Q: What does r²SCAN give for substitutionally Ge-doped InAlP₂ (P-4m2, 6.25% of P sites, 1.4×10²¹ cm⁻³) (ordered alloy supercell, periodic charge-neutral doping, pristine r2SCAN lattice constants, SOC not included) (remark: the same calculation in HSE06 missed its lab check)?
A: The calculated host band gap change from the same number of free holes alone (jellium countercharge, no dopant atoms) is 0.054 eV, the hole optical effective mass (undoped host, same hole concentration, jellium background) is 0.702 m0 and the unscreened plasmon energy of the undoped host at matched hole density in a homogeneous neutralizing background is 1.63 eV.

Q: What does r2SCAN+rVV10//rev-vdW-DF2 give for the reaction Ti(cyclo[CCHCHCHCH])(CH3)2(Cp)* → Ti(CH3)2(Cp)* + cyclo[CCHCHCHCH]* on Si/Ti-terminated C54-TiSi2(131) (axes a < b < c) (remark: this method puts whole depositions too far uphill; an adsorbate's ring lies on the surface, and has nearly left its metal)?
A: The ΔE of reaction with adsorbates at infinite separation is -2.14 eV.

Q: What does HSE06 give for a defect pair of a substitutional sulfur impurity at the nitrogen site and a substitutional lithium impurity at the gallium site in wurtzite GaN (charge 0, spin 1/2, about Cs symmetry, nucleus: N with 4 Ga at 1.94 to 1.96 Å, 3.0 Å from the atom with the most spin, mean of 2 alike)?
A: The isotropic hyperfine parameter A_iso of ¹⁴N is 3.58 MHz, the dipolar hyperfine coupling T of ¹⁴N (A∥ = A_iso + 2T) is 2.37 MHz, the ¹⁴N quadrupole coupling constant e²qQ/h is 0.15 MHz, the asymmetry parameter of the electric-field-gradient (EFG) tensor is 0.60, the integrated spin magnetization in the atom's Voronoi volume is 0.041 electrons and the spin-up minus spin-down s occupation in the atom's PAW sphere is 0.002 electrons.

Q: What does r²SCAN give for an O vacancy near the interface of GeO2 on Ge(001) (model 2) (1.5 Å into the Ge from interface 1, total charge 0, reaction: Ge-Ge + H2 → Ge-H + H-Ge) (remark: one path at one site in one model; the products have a lower arrangement; only H's modes are counted; not checked against measurements)?
A: The zero-point energy correction to the forward activation energy, with hydrogen is -0.012 eV, the ZPE(TS) − ZPE(initial state), D isotope is -0.009 eV, the zero-point vibrational energy correction to the reverse activation barrier, ordinary hydrogen (¹H) is -0.078 eV, the ZPE correction to the reverse activation energy (D) is -0.055 eV, the ZPE correction to ΔE_rxn with ordinary hydrogen (protium) is 0.065 eV and the zero-point energy correction to the reaction energy, with deuterium is 0.046 eV.

Q: What does binary-encounter-Bethe (BEB) theory on G0W0 levels//ωB97X-D3(BJ) give for gaseous ZrF4(OH2) (name: aquatetrafluorozirconium) (remark: not checked against measurements)?
A: The electron-impact ionisation rate coefficient for Maxwellian electrons at kT = 2 eV is 3.7e-17 m³/s, the electron-impact ionisation rate coefficient for Maxwellian electrons at kT = 3 eV is 6.1e-16 m³/s, the electron-impact ionisation rate coefficient for Maxwellian electrons at kT = 5 eV is 6.5e-15 m³/s and the electron-impact ionisation rate coefficient for Maxwellian electrons at kT = 10 eV is 4.9e-14 m³/s.

Task: estimate the G0W0@ωB97X-D3(BJ)//ωB97X-D3(BJ) result for gaseous GaMeBr (name: bromo(methyl)gallium) (remark: not checked against measurements).
Answer: ionization energy of occupied level 13, counted from the highest, degenerate levels grouped 26.7 eV

Q: What does r²SCAN give for Cl on O's site next to a vacancy of Cu in Cu2O (Pn-3m) (in its lowest form at each charge) (remark: the supercell may bias an open shell's anisotropy; not checked against measurements)?
A: The algebraically smallest eigenvalue of P_ij, the elastic dipole tensor, in the -1 charge state with E_F at the valence-band edge (positive if the crystal expands) is -6.6 eV, the elastic dipole tensor, middle principal component, q = -1, E_F at VBM, positive if the defect expands the lattice is -6.5 eV and the elastic dipole tensor, max. principal value (q = -1, E_F at VBM, > 0 for expansion) is -4.2 eV.

Task: estimate the HSE06 on r2SCAN geometries result for an O atom (bonded to 3 Ga; 2.53 Å from the defect) at interstitial H (charge -1; as H on metal; nearest metals Zn at 1.6 Å, Ga at 1.8 Å, Ga at 2.4 Å, Ga at 2.8 Å and Ga at 2.9 Å) in a-InGaZnO (In:Ga:Zn = 1:4:1) (remark: such values missed their lab check; a learned potential made the glass; usually not the lowest form at this charge; includes a lasting rearrangement of the glass).
Answer: C_Q(¹⁷O) 6.52 MHz

Q: What does r2SCAN molecular dynamics give for one impact of a neutral 50 eV Ar atom on clean m-HfO₂(1̄11) (incidence angle 75° to the normal, impact parameters 1.67 Å (Hf, 0.9 Å below the top) and 1.94 Å (O, 0.4 Å below the top), 0 K, depth zero at the highest host atom, positive inward, negative outward) (remark: one trajectory, not a mean)?
A: The kinetic energy carried by the projectile 25.9 fs into the trajectory is 49.99 eV, the kinetic energy carried by the projectile 30.1 fs into the trajectory is 50.05 eV, the kinetic energy carried by the projectile 55.3 fs into the trajectory is 48.00 eV, the kinetic energy carried by the projectile 61.4 fs into the trajectory is 43.81 eV, the kinetic energy carried by the projectile 77.2 fs into the trajectory is 46.49 eV and the kinetic energy carried by the projectile 107.4 fs into the trajectory is 47.19 eV.

Task: estimate the PBEsol ΔSCF on r2SCAN+rVV10 geometries result for a surface O atom (bonded to Si, and to Si of the adsorbate; level with the adsorbate-free surface's top heavy atom) beside the adsorbed product of the step O-SiMe2(OMe)* + O3 → O-SiMe(OMe)(OOOMe)* (earlier: SiMe2(OMe)2 binds at O-H and loses OMe as MeOH) on α-cristobalite SiO₂(101) slab with single (Q3) silanols at a coverage of 4.9 nm⁻² (at a coverage of 0.61/nm²) (remark: its lab check passed, but had no case like this; the product may have lower forms).
Answer: O 1s BE (vs. E_vac of the adsorbate-free surface, one-point calibration to experiment) 538.06 eV and O 1s relative binding energy (substrate line set to zero) 0.12 eV

Task: estimate the PBEsol ΔSCF on r2SCAN+rVV10 geometries result for a C atom (in C4H10Ga; bonded to 2 H, C and Ga; one of 2 alike) of the adsorbed product of the step O-H* + GaEt3 → O-GaEt2* + C2H6 on hydroxylated rutile SnO₂(110), 4.7 OH_t and 4.7 OH_b per nm² (at a coverage of 0.78/nm²) (remark: not checked against measurements; the product may have lower forms).
Answer: C 1s XPS binding-energy shift relative to C bonded to 2 H, C and Ga in gas-phase TEG -0.89 eV

Task: estimate the ωB97M-V/SMD//B3LYP-D4 result for Zr–O bond cleavage in the zirconium silicate cluster model Zr(OSiH₃)₂(OH)–OSiH₃ by HF with H₃O⁺ in aqueous solution (alternative to the lowest reaction path found, bond from metal to entering group formed first, 3 extra explicit waters, c(etchant) = 1 mol/L, etchant fragments already together) (remark: this method missed its lab check; the metal has fewer neighbors than in many solids, so may react far more easily than its film; the metal may hold too few waters; ωB97M-V's barriers on metals are below measured ones; forms with a further bridge, which can be much lower, were left out).
Answer: ΔG‡(25 °C, largest rise from reactants or any earlier minimum) 29.6 kJ mol⁻¹

Q: What does G0W0@ωB97X-D3(BJ)//ωB97X-D3(BJ) give for gaseous BCl2(hmds) (name: (bis(trimethylsilyl)amino)dichloroborane)?
A: The ionization energy of occupied level 13, counted from the highest, degenerate levels grouped is 14.9 eV, the ionization energy of occupied level 14, counted from the highest, degenerate levels grouped is 15.3 eV, the ionization energy of occupied level 15, counted from the highest, degenerate levels grouped is 15.6 eV, the ionization energy of occupied level 16, counted from the highest, degenerate levels grouped is 16.8 eV and the ionization energy of occupied level 17, counted from the highest, degenerate levels grouped is 17.3 eV.

Q: What does HISS give for H-decorated O vacancy near the interface of amorphous HfO₂ on amorphous InGaZnO₄ (at a depth of 0.8 Å in amorphous InGaZnO₄ from interface 1) (remark: one site in one model; a metastable level in HSE06; the passivant doesn't stay bonded at the defect; includes a wider rearrangement of the stack; the same calculation in HSE06 missed its lab check)?
A: The Fermi level above the amorphous InGaZnO₄ VBM at which charge states +2 and +1 have equal formation energy is 2.21 eV.

Task: estimate the HSE06 at r2SCAN's lattice result for B on Al's site next to Ge on Al's site in wurtzite AlN (P63mc) (charge +1, Cs symmetry).
Answer: mean separation of the defect's boron atom from 3 neighbouring nitrogen atoms 1.644 Å

Task: estimate the HSE06 result for tellurium substituting for selenium in a free-standing 2H Janus WSSe single layer.
Answer: stable charge state at midgap Fermi level 0.00 e and only stable defect charge 0.00 e

Q: What does rev-vdW-DF2 give for the reaction Rh(acac)(cod)* → Rh(cyclo[CH2CH2CHCHCH2CHCHCH])(acac)* + H* on Rh(111) precovered with 11.4 Al per nm² (1.57 nm² cell, acac: acetylacetonate, cod: 1,5-cyclooctadiene) (remark: this method missed its lab check on clean surfaces' barriers; a bond is so stretched that an adsorbate may be little more than its pieces; the layer has a lower arrangement that the search missed; the search may have missed a lower arrangement of the layer)?
A: The barrier height from the adsorbed reactant to the transition state is 1.43 eV.

Q: What does r2SCAN molecular dynamics give for one impact of a neutral 25 eV Ar atom on 4H-SiC(0001), with one H on each top Si atom (incident along the normal, aimed at a point 0.1 Å from the highest Si atom, on a line that passes 0.10 Å from H 1.5 Å above the top and 0.10 Å from Si at the top, slab at 0 K, depths below the host's highest atom, negative above it) (remark: one trajectory, not a mean)?
A: The kinetic energy carried by the projectile 35.6 fs into the trajectory is 7.78 eV, the kinetic energy carried by the projectile 49.9 fs into the trajectory is 1.19 eV, the kinetic energy carried by the projectile 103.9 fs into the trajectory is 3.28 eV, the kinetic energy carried by the projectile 133.9 fs into the trajectory is 3.68 eV, the kinetic energy carried by the projectile 148.4 fs into the trajectory is 3.80 eV and the kinetic energy carried by the projectile 177 fs into the trajectory is 3.90 eV.

Q: What does r2SCAN-D4/SMD//B3LYP-D4 give for the Si–F bond-breaking reaction of Si(OH)₃-F with water in the aqueous phase (associative route in pure H₂O, 6 explicit waters in addition to the reactants) (remark: this method missed its lab check)?
A: The ΔG_RC relative to isolated reactants (T = 25 °C) is -5.8 kJ mol⁻¹, the Gibbs free energy of the first transition state (Si-O bond formation) relative to the separated reactants at 25 °C is 29.8 kJ mol⁻¹, the Gibbs free energy of the first intermediate (adduct) relative to the separated reactants at 25 °C is 23.6 kJ mol⁻¹, the G(INT2, adduct) − G(separated reactants) at 25 °C is 33.6 kJ mol⁻¹, the Gibbs free energy of TS3 (Si-F bond cleavage) relative to the separated reactants at 25 °C is 54.3 kJ mol⁻¹ and the Gibbs free energy of the product complex relative to the separated reactants at 25 °C is 11.6 kJ mol⁻¹.

Q: What does LAK on r2SCAN geometries give for a Ga atom (bonded to 4 O; 2.58 Å from the defect) at interstitial H (charge +1; as a hydroxyl; nearest metals Zn at 2.5 Å, Ga at 2.5 Å, Ga at 2.5 Å, Ga at 2.6 Å and Zn at 2.8 Å) in amorphous oxide of Ga and Zn in the atomic ratio 1:1 (remark: such values missed their lab check; a learned potential made the glass; includes a lasting rearrangement of the glass)?
A: The nuclear quadrupole coupling constant C_Q of ⁷¹Ga is 9.0 MHz.

Task: estimate the TASK result for N on O's site near the interface of amorphous Al2O3 on amorphous InGa3Zn2O8 (0.2 Å into the amorphous InGa3Zn2O8 from interface 1, at a site bonded to 1 Al + 1 Ga + 1 Zn) (remark: one site in one model; the glass itself may hold the carrier; includes a wider rearrangement of the stack; not converged with the cell's size; the same calculation in HSE06 missed its lab check).
Answer: Fermi level above the amorphous InGa₃Zn₂O₈ VBM at which charge states +2 and 0 have equal formation energy 0.90 eV

Task: estimate the finite-field PBEsol result for those unreacted Si-H bonds that were held in place (14 per cell) around the step BH3(g) + H* → BH2* + H2(g) (at a surface Ge atom next to Si) on Si(001)-(2×1) surface covered with adsorbed hydrogen (simulation cell of 2.4 nm²) (remark: not checked against measurements; each bond is taken as a local mode).
Answer: total integrated IR intensity of their stretching bands before the step (out-of-plane polarization) 186 km/mol

Q: What does RPBE//rev-vdW-DF2 give for the reaction Ru(C2H5)Cp(CO)2* → Ru(C2H5)Cp(CO)* + CO* on Ru(0001) precovered with 7.5 NH per nm² (A = 1.59 nm²) (remark: the layer has a lower arrangement that the search missed)?
A: The transition-state energy referenced to the vapor-phase reactant is 1.28 eV and the TS energy shift, covered minus clean surface, gas-referenced is 1.57 eV.

Q: What does BEEF-vdW + harmonic transition-state theory on rescaled rev-vdW-DF2 geometries and vibrations give for outdiffusion of atomic nitrogen at the aluminum/nickel-terminated NiAl(110) surface (most weakly bound atom of a 5.7 atoms/nm² N adlayer (4 per cell), the rest remaining adsorbed, from its most stable site at a depth of 2.15–4.3 Å to its most stable subsurface site within 2.15 Å of the surface) (remark: not checked against measurements)?
A: The decimal logarithm of the rate constant k in reciprocal seconds at 200 °C is 12.0, the decimal logarithm of the rate constant k in reciprocal seconds at 300 °C is 12.2 and the decimal logarithm of the rate constant k in reciprocal seconds at 400 °C is 12.3.

Task: estimate the LAK on r2SCAN geometries result for wurtzite CdSe (P6₃mc) in which Al replaces 6.25% of the Cd atoms, a dopant density of 1.1×10²¹ cm⁻³ (neutral dopants in a periodic supercell, lattice constants fixed at the undoped r2SCAN+rVV10 values, without SOC) (remark: the same calculation in HSE06 missed its lab check).
Answer: calculated bandgap shift of the undoped host with the same number of added electrons and a uniform compensating background -0.008 eV, optical gap widening in a charged cell of the undoped host with as many extra electrons and a uniform positive background 1.495 eV, optical effective mass of the undoped host with the same number of electrons added in a jellium background 0.472 m0 and unscreened ħω_p (undoped host, same electron count, jellium background) 1.79 eV

Q: What does r²SCAN give for Ru substituting for Ni at the Σ5 (310)[001] symmetric tilt grain boundary in fluorite NiSi₂ (Ni-site substitution at the site of greatest compression, GB area per solute 0.92 nm²) (remark: not checked against measurements)?
A: The segregation energy from substitutional solution in the NiSi₂ bulk (negative when the solute is bound) is 0.77 eV.

Task: estimate the rev-vdW-DF2//r2SCAN+rVV10 result for the reaction Hf* + 4 F* + CH3COOH(g) → Hf vacancy + HfF3(CH3COO)(g) + HF(g) at a top Hf atom (originally bonded to 6 F; already out on the surface, 6.3 Å from its lattice site) on fluorinated monoclinic HfO2(-111), with 18.3 F per nm² (in a rebuilt form of the surface, 1.31 nm² cell) (remark: r2SCAN+rVV10 missed its lab check on which materials etch; the surface has many rebuilt forms, and lower ones may exist; the surface is metastable, as it has a lower form).
Answer: overall energy of reaction per atom etched 2.15 eV

Q: What does r2SCAN+rVV10 give for a wurtzite AlN(0001) capacitor with short-circuited Pt(111) electrodes (8 cation planes thick, fcc Pt strained to fit the film, abrupt single-domain model, with 1 N added for each outermost cation at its top interface, polarized toward the top interface, at the interface that the polarization points toward) (remark: not checked against measurements; an electrode reconstructed)?
A: The distance along the interface normal from the film's last cations to the 1st electrode layer is 3.37 Å, the corrugation of the electrode plane nearest the film is 0.24 Å, the net charge of the nearer electrode half by Bader partitioning, normalised to interface area is 3.24 e/nm², the ⟨q_Bader⟩ of the film's outermost N atoms is -1.61 e and the height of the film's outermost N atom relative to its last cation plane is 2.07 Å.

Task: estimate the r2SCAN with half a core hole result for an O atom (neighbours In at 2.10 Å (which has 5 O), In at 2.14 Å (6 O), In at 2.19 Å (6 O), In at 2.23 Å (6 O)) in a-InGaZnO (In:Ga:Zn = 1:2:1) (undefected host, quenched structure no. 5, broadening width 1 eV, energies corrected to reproduce the experimental peak in ZnO) (remark: not checked against measurements; a learned potential made the glass).
Answer: peak absorption cross section at the oxygen K edge (1st peak out of 3) 1.48 Mb, X-ray absorption cross-section σ at the 2nd of 3 O K-edge peaks 0.71 Mb and O K-edge XAS peak height (absolute cross section, 3rd of 3 peaks) 0.97 Mb

Task: estimate the ωB97M-V//r2SCAN+rVV10 result for tBuNH2 adsorbed on bare monoclinic ZrO2(-111) (adsorbed without dissociation, 0.75/nm²).
Answer: electronic adsorption energy ΔE_ads, exothermic negative -1.72 eV

Q: What does HISS give for a Si vacancy near the interface of Si3N4 on Si(111) (7.0 Å into the Si from interface 1, at a site bonded to 4 Si) (remark: one site in one model; a nearby site is lower; a lower state of another sort isn't counted; not converged with the cell's size; the same calculation in HSE06 missed its lab check)?
A: The effective electron correlation energy, U_eff, of the defect in charge state -1 is 0.53 eV.

Task: estimate the ωB97M-V/SMD//B3LYP-D4 result for the aqueous cleavage of the Al-O bond of AlCl2(H2O)-OAl(OH)2(H2O) (a cluster model of Al2O3) by HCl (3 further explicit waters, etchant at 1 mol/L, its parts already together, a path on which the metal first binds the new group) (remark: this method missed its lab check; includes the metal's uptake of water; the metal may hold too few waters; forms with a further bridge, which can be much lower, were left out).
Answer: ΔG_RC relative to isolated reactants (T = 25 °C) -52.2 kJ mol⁻¹, activation free energy ΔG‡ from the isolated reactants to TS1 at 25 °C (H transfer with formation of the Al-Cl bond) -24.9 kJ mol⁻¹, ΔG(separated reactants → intermediate) at 25 °C, with the bond still intact and a new ligand other than water on the metal -34.5 kJ mol⁻¹, free energy of the second transition state (Al–O bond breaking) relative to the isolated reactants at 25 °C 8.8 kJ mol⁻¹ and Gibbs free energy of the product complex relative to the separated reactants at 25 °C -15.6 kJ mol⁻¹